## SiO₂/4H-SiC(112̄0) structure after nitridation, O atom (bonded to 2 Si at 1.64 Å with an angle of 123°; 5.3 Å from the defect's centre; 3.8 Å into the amorphous SiO2 from the interface) at interstitial H (charge +1; at the interface) in a stack
r²SCAN ΔSCF on HSE06 geometries results
remark: atoms' shifts narrowly missed their lab check; one small model of the interface
O 1s binding energy shift relative to the average inside the defect-free amorphous SiO₂: 0.46 eV

## amorphous indium gallium oxide with an atomic In:Ga ratio of 1:2, O atom (neighbours Ga at 1.89 Å (which has 5 O), In at 2.11 Å (5 O), In at 2.14 Å (5 O), In at 2.36 Å (6 O)), defect-free, quenched sample 4
HSE06 ΔSCF on r²SCAN geometries results
remark: not checked against measurements; a learned potential made the glass
O 1s BE shift vs. mean O BE of the defect-free film: -0.12 eV

## wurtzite aluminium nitride, Zn-O pair (Zn_Al–O_N), charge 0, atom: O with 3 Al at 1.87 to 1.88 Å and 1 Zn at 2.25 Å, part of the defect
r²SCAN ΔSCF results
remark: such values missed their lab check
O 1s BE shift referenced to the oxygen-on-nitrogen defect with charge +1: -1.16 eV
O 1s BE shift due to initial-state effects, relative to the O-on-N defect at q = +1: -1.16 eV
O 1s XPS shift due to final-state effects (referenced to oxygen substituting for nitrogen in the +1 charge state): 0.00 eV

## Hf₀.₅Zr₀.₅O₂ on Si(001) with an interfacial SiO₂ layer, O atom (bonded to 3 Zr at 2.04 to 2.48 Å; 2.4 Å from the defect's centre; 3.7 Å into the amorphous Hf0.5Zr0.5O2 from the SiO2/Hf0.5Zr0.5O2 interface nearest the channel's lower face) at an O vacancy (charge 0; 2.8 Å into the amorphous Hf0.5Zr0.5O2 from the SiO2/Hf0.5Zr0.5O2 interface nearest the channel's lower face) in a stack
PBEsol ΔSCF on HSE06 geometries results
remark: atoms' shifts narrowly missed their lab check; one small model of the interface; without the defect, a final state kept from drawing electrons into an empty level; a final state kept from drawing electrons into an empty level
O 1s core-level shift relative to the same atom in the defect-free structure: -0.05 eV
O 1s chemical shift due to initial-state effects, relative to the same atom in the defect-free system: 0.03 eV
O 1s ΔBE, final-state part (with defect minus without, same atom): -0.08 eV